DFT results

NaCl-type SnSe, Se_Sn[0] defect, Se-rich environment, 32 atoms per supercell by MACE-MPA-0 (machine-learned potential) → E_form 1.10 eV